First-principles data

We ran HSE on Mn substituting for Zr in monoclinic ZrO2 [P21/c] (1 in 8) and found that its substitution energy E_sub is 7.0 eV. When strontium-site lanthanum (La_Sr) (site 2 of 2) in Al3ZnSr2 [Cm] (1/8 substitution) is calculated with SevenNet-0 (machine-learned potential), the substitution energy E_sub is -0.6 eV. When sulfur-site phosphorus (P_S) in SnAu2BaS4 [I222] (1/16 substitution) is calculated with GGA-PBEsol, the substitution energy E_sub is 1.3 eV. We ran WC on chlorine-site sulfur (S_Cl) (site 4 of 4) in Mo2KO2Cl7 [C2/c] (1/14 substitution) (remark: doubtful: it includes the strain energy of another functional's geometry) and found that its substitution energy E_sub is 1.3 eV.